PBEsol ΔSCF on r2SCAN geometries gives the titanium–magnesium complex (TiAl–MgAl) in 2H-AlN (charge 0, atom: N with 1 Ti at 1.87 Å, 2 Al at 1.88 Å and 1 Mg at 2.07 Å, 1.9 Å from the defect) (remark: such values missed their lab check) a N 1s core-level shift relative to the perfect crystal of -0.10 eV. HSE06 ΔSCF on r2SCAN geometries predicts that the vacancy–silicon complex (VB–SiB) in h-BN (at the measured lattice, charge 0, atom: N with 2 N at 1.40 to 1.46 Å and 1 Si at 1.85 Å, part of the defect) (remark: such values missed their lab check) has a N 1s core-level shift relative to the perfect crystal of 1.84 eV. r2SCAN ΔSCF on r2SCAN+rVV10 geometries gives an N atom (in C8H22HfN3; bonded to 2 C and Hf; one of 2 alike) of the adsorbed product of the step O-Hf(NEt2)3* + NH3 → O-Hf(NH2)(NEt2)2* + HNEt2 (earlier: Hf(NEt2)4 binds at O-H and loses NEt2 as HNEt2) on hydroxylated α-cristobalite SiO2(101) (single silanols, 4.9 OH/nm²) (adsorbed at a surface density of 0.61 × 10¹⁴ per cm²) (remark: not checked against measurements; the product may have lower forms) a ΔBE N 1s vs. TDEAH(g), N bonded to 2 C and Hf of 0.15 eV and an initial-state part of the N 1s shift (relative to N bonded to 2 C and Hf in gaseous Hf(NEt2)4) of 0.57 eV. PBEsol ΔSCF on r2SCAN+rVV10 geometries predicts that an N atom (in C8H25HfN4; bonded to 2 C and Hf; one of 3 alike) of reacted Hf(NMe2)4 (turned into C8H25HfN4 (with H from the slab, on O)) on hydroxylated wurtzite ZnO(10-10) slab with surface densities of 3.0 terminal OH, 3.0 bridging OH and 3.0 H2O per nm² (adsorbed at a surface density of 0.75 × 10¹⁴ per cm²) (remark: not checked against measurements; other products may be lower) has a N 1s core-level shift with respect to N bound to 2 C and Hf in gas-phase Hf(NMe2)4 of -0.71 eV. r2SCAN ΔSCF predicts that N on O's site next to N on O's site in ZrSiO4 [I41/amd] (charge 0, atom: N with 1 N at 1.52 Å, 1 Si at 1.70 Å and 1 Zr at 2.07 Å, part of the defect) (remark: such values missed their lab check) has a N 1s XPS chemical shift vs. N on the O site (q = -1) of 2.44 eV, an initial-state term of ΔE_B(N 1s) (reference: N on the O site, defect charge -1) of 2.27 eV and a core-hole screening contribution to the N 1s binding-energy shift with respect to substitutional N_O with charge -1 of 0.17 eV. r2SCAN ΔSCF on HSE06 geometries gives an N atom (bonded to 3 Si at 1.70 to 1.77 Å; 5.2 Å from the defect's centre; 4.0 Å into the amorphous Si3N4 from the interface at the metal face (0001) of Al0.25Ga0.75N) at an N vacancy (charge -1; 1.2 Å into the amorphous Si3N4 from the interface at the metal face (0001) of Al0.25Ga0.75N) in a stack of Si3N4/Al0.25Ga0.75N (polar faces) (remark: atoms' shifts narrowly missed their lab check; one small model of the interface; includes this model's interface dipole) a N 1s core-level shift (CLS) from the mean binding energy inside the Al0.25Ga0.75N in the absence of the defect of -0.17 eV. PBEsol ΔSCF on HSE06 geometries gives an N atom (bonded to 1 Al at 1.88 Å and 3 Ga at 1.92 to 1.95 Å; 3.4 Å from the defect's centre; 3.9 Å into the Al0.25Ga0.75N from the interface at the metal face (0001) of Al0.25Ga0.75N) at a Ga dangling bond (backed by three N) with Si in place of the Ga (charge 0; 0.5 Å into the Al0.25Ga0.75N from the interface at the metal face (0001) of Al0.25Ga0.75N) in a stack of SiO2/Al0.25Ga0.75N (polar faces) (remark: atoms' shifts narrowly missed their lab check; one small model of the interface) a N 1s core-level shift (CLS) from the mean binding energy inside the Al0.25Ga0.75N in the absence of the defect of -0.08 eV, an initial-state term of the N 1s XPS chemical shift, measured from the mean peak position within the Al0.25Ga0.75N layer of the defect-free model of -0.17 eV and a contribution of final-state effects to the nitrogen 1s XPS peak shift from the mean position inside the Al0.25Ga0.75N without the defect of 0.09 eV. LAK ΔSCF on r2SCAN geometries predicts that an N atom (bonded to 1 C at 1.32 Å and 5 Ti at 2.26 to 2.46 Å; bonded to the added C; in the electrode's outer plane) at interstitial C (1.3 Å outside the electrode's outer plane) in a stack of MIM structure with a monoclinic ZrO2(010) dielectric, TiN(001) electrodes and 5.5 × 10¹⁴ cm⁻² of excess O (remark: atoms' shifts narrowly missed their lab check; one small model of the interface) has a ΔBE (N 1s, same atom, with defect minus without) of 1.88 eV. HSE06 ΔSCF on r2SCAN geometries gives the beryllium–magnesium complex (Be_i–Mg_Ga) in wurtzite GaN [P6_3mc] (charge +1, atom: N with 1 Be at 1.66 Å, 3 Ga at 1.99 to 2.06 Å and 1 Mg at 2.11 Å, 1.7 Å from the defect) (remark: such values missed their lab check) a N 1s core-level shift relative to the perfect crystal of 0.67 eV. PBEsol ΔSCF on r2SCAN+rVV10 geometries gives an N atom (in C12H29N3Ta; bonded to 2 C and Ta; N-C 1.46 to 1.47 Å, N-Ta 2.02 Å) of the adsorbed product of the step O-H* + Ta(NtBu)(NEt2)3 → O-Ta(NtBu)(NEt2)2* + HNEt2 on hydroxylated (-111) face of monoclinic-phase ZrO2 bearing 4.5 bridging OH groups per square nanometer (adsorbed at a surface density of 0.75 × 10¹⁴ per cm²) (remark: not checked against measurements; the product may have lower forms) a N 1s chemical shift referenced to N bonded to 2 C and Ta in gaseous tert-butylimidotris(diethylamido)tantalum of -0.49 eV. HSE06 ΔSCF on r2SCAN+rVV10 geometries predicts that an N atom (in C9H17N2Zr; bonded to 2 C and Zr) of the adsorbed product of the step ZrCp(NMe2)3 → Zr(C5H5)(NMe2)2* + NMe2* on bare Ge(100), with buckled dimers (p(2×2)) (coverage 0.78 per nm²) (remark: not checked against measurements; the product may have lower forms) has a ΔBE N 1s vs. isolated ZrCp(NMe2)3 molecule (N bonded to 2 C and Zr, 3-atom average) of 0.49 eV. PBEsol ΔSCF on r2SCAN+rVV10 geometries predicts that an N atom (bonded to N, and to Hf of the surface) of intact adsorbed N2 on bare monoclinic HfO2(001) (coverage 0.95 per nm²) (remark: not checked against measurements; the surface is metastable, as it has a lower form; less sure, as electrons probably drifted into a level that the hole pulls down) has a N 1s core-level shift (CLS) from N bonded to N in the free N2 molecule of -1.64 eV. HSE06 ΔSCF on r2SCAN geometries predicts that the titanium–carbon complex (TiSi–CSi) in beta-Si3N4 (charge -2, atom: N with 1 C at 1.41 Å, 1 Si at 1.69 Å and 1 Ti at 1.92 Å, 1.4 Å from the defect) (remark: such values missed their lab check; the ground state's spin is unsure) has a N 1s core-level shift relative to the same site in the perfect crystal of -1.47 eV and a N 1s core-level binding energy shift relative to the average over N sites in the perfect crystal of -1.37 eV. r2SCAN ΔSCF on r2SCAN+rVV10 geometries predicts that an N atom (bonded to H and 2 C, and to Ti of the surface) of intact adsorbed HNEtMe on clean TiN(100) slab (adsorbed at a surface density of 0.86 × 10¹⁴ per cm²) (remark: not checked against measurements; the hole is probably overscreened in this small cell) has a core-level N 1s binding-energy shift (relative to N bonded to H and 2 C in gaseous HNEtMe, after adding the adsorbate-free surface's work function) of -0.93 eV and a final-state (screening) part of the N 1s shift (relative to N bonded to H and 2 C in gaseous HNEtMe, after adding the adsorbate-free surface's work function) of -2.45 eV. r2SCAN ΔSCF on HSE06 geometries predicts that an N atom (bonded to 3 Si at 1.69 to 1.80 Å; 2.8 Å from the defect's centre; 1.5 Å into the amorphous Si3N4 from the interface) at an N dangling bond (backed by two Si) with Se in place of the N (charge 0; 4.2 Å into the amorphous Si3N4 from the interface) in a stack of SiO2 on Si3N4 (remark: atoms' shifts narrowly missed their lab check; one small model of the interface) has a ΔBE (N 1s, same atom, with defect minus without) of -0.27 eV. PBEsol ΔSCF on r2SCAN+rVV10 geometries predicts that an N atom (in NH; bonded to H, and to 3 Al of the surface) of the adsorbed product of the step NH2* → NH* + H* (earlier: NH2 is adsorbed alone) on bare Al(111) (coverage 0.91 per nm²) (remark: not checked against measurements; the product may have lower forms) has a shift in N 1s core ionisation energy (binding energy plus adsorbate-free surface work function) relative to nitrogen attached to 3 H in NH3 gas of -3.77 eV.